With PBEsol ΔSCF on r²SCAN+rVV10 geometries, we obtain for a surface N atom (bonded to 2 H, and to C of the adsorbate; 2.0 Å above the adsorbate-free surface's top heavy atom) beside reacted CO2 (turned into CH2NO2 (with NH2 from the slab, on Hf)) on aminated m-HfO2(001) with 3.8 bridging NH2/nm² and 3.8 bridging OH/nm² (coverage 0.95 per nm²) (remark: its lab check passed, but had no case like this; the surface is metastable, as it has a lower form; other products may be lower) an EB(N 1s) (adsorbate-free surface E_vac = 0, calibrated to one experimental line) of 405.03 eV.